Computed values

surface-chlorinated monoclinic HfO2(-111) (Cl coverage: 9.2 atoms/nm²), reaction Hf(tfac)* + Cl* + Htfac(g) → Hf(tfac)2* + HCl(g) (tfac = trifluoroacetylacetonate) at a top Hf atom (originally bonded to 4 O and 3 Cl), lateral cell area of 1.31 nm²; RPBE//r²SCAN+rVV10 (remark: not checked against measurements; includes the strain of a crowded layer; may include a rearrangement of the surface); reaction energy of ligand uptake: 0.86 eV
amorphous Al2O3 surface with an F coverage of 7.2 nm⁻², reaction Al* + F* + H2(g) → AlH* + HF(g) at a top Al atom (originally bonded to 2 O and 2 F), lateral cell area of 1.11 nm²; ωB97M-V//r²SCAN+rVV10 (remark: not checked against measurements; one patch of a glass that a learned potential made; the surface is metastable, as it has a lower form); reaction energy of ligand uptake: 1.70 eV